Simulation summary

Task: estimate the ωB97M-V/SMD//B3LYP-D4 result for the wet-etch step in which liquid water breaks the Si-C bond of Si(CH$_{2}$SiH$_{3}$)$_{2}$F-CH$_{2}$SiH$_{3}$ (cluster model for SiC or SiCO) (extra explicit H2O: 3, medium: pure water, mechanism: associative) (remark: this method missed its lab check).
Answer: electronic energy of the reactant complex relative to the separated reactants -23.6 kJ/mol, electronic energy of the first transition state relative to the separated reactants (Si-O forms) 60.9 kJ/mol, electronic energy of the first intermediate relative to the separated reactants (adduct) 52.5 kJ/mol, electronic energy of the second transition state relative to the separated reactants (H transfer) 62.6 kJ/mol, electronic energy of the second intermediate relative to the separated reactants (adduct) 58.1 kJ/mol and electronic energy of the third transition state relative to the separated reactants (Si-C breaks and 2 H transfers) 137.6 kJ/mol

Task: estimate the ωB97M-V/SMD//B3LYP-D4 result for the aqueous cleavage of the Si-O bond of Si(CH3)3-OSi(OH)3 (a cluster model of a silylated oxide or low-k film) by HCl (direct reaction with 1 M pre-associated etchant without forming an adduct, 3 extra explicit solvent waters) (remark: this method missed its lab check).
Answer: electronic energy of the reactant complex relative to the separated reactants -49.4 kJ/mol, electronic energy of the transition state relative to the separated reactants (Si-Cl forms, Si-O breaks and H transfer) 34.4 kJ/mol and electronic energy of the product complex relative to the separated reactants -11.4 kJ/mol

Task: estimate the ωB97M-V/SMD//B3LYP-D4 result for the aqueous oxidation of the Si-H bond of Si(SiH3)3-H (a cluster model of silicon) by H2O2 with H3O⁺ (3 extra explicit H2O, preassociated etchant at 1 mol/L, concerted oxidation) (remark: this method missed its lab check).
Answer: electronic energy of the reactant complex relative to the separated reactants -23.2 kJ/mol and electronic energy of the product complex relative to the separated reactants -440.4 kJ/mol

Q: What does ωB97M-V/SMD//B3LYP-D4 give for Si–O bond scission in Si(OH)$_{3}$-OSiF$_{3}$, a molecular model of SiO$_{2}$, via acidic hydrolysis with H$_{3}$O⁺ in water (with 3 extra explicit water molecules and 1 M etchant, via an associative route) (remark: this method missed its lab check; probably too high, as the hydronium must stay beside the bond)?
A: The electronic energy of the reactant complex relative to the separated reactants is -41.2 kJ/mol, the electronic energy of the first transition state relative to the separated reactants (Si-O forms) is -14.0 kJ/mol, the electronic energy of the intermediate relative to the separated reactants (adduct) is -20.5 kJ/mol, the electronic energy of the second transition state relative to the separated reactants (Si-O breaks and H transfer) is 24.4 kJ/mol and the electronic energy of the product complex relative to the separated reactants is -21.7 kJ/mol.

Q: What does ωB97M-V/SMD//B3LYP-D4 give for hydrolytic Si–O scission aided by HF(aq) in the Si(OSiH$_{3}$)$_{2}$(CH$_{3}$)-OSiH$_{3}$ cluster representing a low-k SiCOH dielectric (3 additional explicit water molecules, 1 M etchant, direct pathway without adduct formation) (remark: this method missed its lab check)?
A: The electronic energy of the reactant complex relative to the separated reactants is -30.4 kJ/mol, the electronic energy of the transition state relative to the separated reactants (Si-O forms, Si-O breaks and 5 H transfers) is 40.4 kJ/mol and the electronic energy of the product complex relative to the separated reactants is -22.4 kJ/mol.

Task: estimate the ωB97M-V/SMD//B3LYP-D4 result for the aqueous cleavage of the Hf-O bond of Hf(OH)3-OAl(OH)2(H2O) (a cluster model of doped or mixed HfO2) by H2O2 (keeping its O-O bond) (extra explicit waters: 3, etchant: 1 M, path: new group binds to the metal first) (remark: this method missed its lab check; includes the metal's uptake of water; the metal may hold too few waters; forms with a further bridge, which can be much lower, were left out).
Answer: electronic energy of the reactant complex relative to the separated reactants -146.4 kJ/mol, electronic energy of the first transition state relative to the separated reactants (Hf-O forms) -103.7 kJ/mol, electronic energy of the first intermediate relative to the separated reactants (with the bond whole and a new group other than water on the metal) -132.3 kJ/mol, electronic energy of the second transition state relative to the separated reactants (H transfer) -112.1 kJ/mol, electronic energy of the second intermediate relative to the separated reactants (with the bond whole and a new group other than water on the metal) -170.7 kJ/mol and electronic energy of the third transition state relative to the separated reactants (Hf-O forms and 3 H transfers) -121.3 kJ/mol

Q: What does ωB97M-V/SMD//B3LYP-D4 give for aqueous Hf-O scission with HBr as the etching species (Hf(OH)$_{3}$-OHf(OH)$_{3}$ cluster for HfO$_{2}$) (3 additional explicit water molecules, 1 M preassociated etchant, incoming ligand binds to the metal first) (remark: this method missed its lab check; includes the metal's uptake of water; the metal may hold too few waters; forms with a further bridge, which can be much lower, were left out)?
A: The electronic energy of the reactant complex relative to the separated reactants is -188.4 kJ/mol, the electronic energy of the first transition state relative to the separated reactants (Hf-Br forms) is -163.7 kJ/mol, the electronic energy of the intermediate relative to the separated reactants (with the bond whole and a new group other than water on the metal) is -204.2 kJ/mol, the electronic energy of the second transition state relative to the separated reactants (Hf-O breaks) is -144.0 kJ/mol and the electronic energy of the product complex relative to the separated reactants is -159.7 kJ/mol.

Task: estimate the ωB97M-V/SMD//B3LYP-D4 result for the aqueous cleavage of the Si-Ge bond of Si(OH)3-GeH3 (a cluster model of SiGe) by HF (3 further explicit waters, etchant at 1 mol/L, associative path) (remark: this method missed its lab check).
Answer: electronic energy of the reactant complex relative to the separated reactants -34.1 kJ/mol, electronic energy of the first transition state relative to the separated reactants (Si-F forms and 2 H transfers) -5.8 kJ/mol, electronic energy of the first intermediate relative to the separated reactants (adduct) -31.5 kJ/mol, electronic energy of the second transition state relative to the separated reactants (Si-Ge breaks) -0.4 kJ/mol, electronic energy of the second intermediate relative to the separated reactants (with the bond broken and a new group on the center) -20.1 kJ/mol and electronic energy of the third transition state relative to the separated reactants (H transfer) -19.0 kJ/mol

Q: What does ωB97M-V/SMD//B3LYP-D4 give for the SiF-NH + HF$_{2}$⁻ reaction (aq, Si–N cleavage, corner site of the Si$_{4}$(NH)$_{6}$ cage model of silicon nitride, other corners bearing H) (with 3 extra explicit water molecules and 1 M etchant, via an associative route) (remark: this method missed its lab check)?
A: The electronic energy of the reactant complex relative to the separated reactants is -31.5 kJ/mol, the electronic energy of the first transition state relative to the separated reactants (Si-F forms and H transfer) is -19.4 kJ/mol, the electronic energy of the first intermediate relative to the separated reactants (adduct) is -97.0 kJ/mol, the electronic energy of the second intermediate relative to the separated reactants (adduct) is -104.4 kJ/mol, the electronic energy of the second transition state relative to the separated reactants (Si-N breaks) is -96.5 kJ/mol and the electronic energy of the product complex relative to the separated reactants is -172.4 kJ/mol.

Q: What does ωB97M-V/SMD//B3LYP-D4 give for the aqueous cleavage of the As-O bond of As(OH)2-OAs(OH)2 (a cluster model of the native oxide of a III-V compound of As) by HCl (direct reaction with 1 M pre-associated etchant without forming an adduct, 3 extra explicit solvent waters) (remark: this method missed its lab check)?
A: The electronic energy of the reactant complex relative to the separated reactants is -52.3 kJ/mol, the electronic energy of the transition state relative to the separated reactants (As-Cl forms, As-O breaks and H transfer) is 10.0 kJ/mol and the electronic energy of the product complex relative to the separated reactants is -40.7 kJ/mol.

Task: estimate the ωB97M-V/SMD//B3LYP-D4 result for the aqueous cleavage of the Si-O bond of Si(OH)2-O in the ring Si(OH)2O(SiH2O)4 (a cluster model of SiO2) by water (helped by H3PO4) (with 3 extra explicit water molecules and 1 M etchant, via an associative route) (remark: this method missed its lab check).
Answer: electronic energy of the reactant complex relative to the separated reactants -53.1 kJ/mol, electronic energy of the first transition state relative to the separated reactants (Si-O forms) -3.5 kJ/mol, electronic energy of the first intermediate relative to the separated reactants (adduct) -26.5 kJ/mol, electronic energy of the second transition state relative to the separated reactants (H transfer) 11.3 kJ/mol, electronic energy of the second intermediate relative to the separated reactants (adduct) 8.2 kJ/mol and electronic energy of the third transition state relative to the separated reactants (Si-O breaks and H transfer) 19.3 kJ/mol

Q: What does ωB97M-V/SMD//B3LYP-D4 give for the aqueous cleavage of the Ge-Ge bond of Ge(GeH3)(OH)2-GeH3 (a cluster model of germanium) by HF with H3O⁺ (3 further explicit waters, etchant at 1 mol/L, its parts already together, associative path) (remark: this method missed its lab check)?
A: The electronic energy of the reactant complex relative to the separated reactants is -61.5 kJ/mol, the electronic energy of the first transition state relative to the separated reactants (Ge-F forms and 2 H transfers) is -36.0 kJ/mol, the electronic energy of the first intermediate relative to the separated reactants (adduct) is -71.2 kJ/mol, the electronic energy of the second transition state relative to the separated reactants (Ge-Ge breaks and 2 H transfers) is 65.6 kJ/mol, the electronic energy of the second intermediate relative to the separated reactants (with the bond broken and a new group on the center) is 63.7 kJ/mol and the electronic energy of the third transition state relative to the separated reactants (2 H transfers) is 71.2 kJ/mol.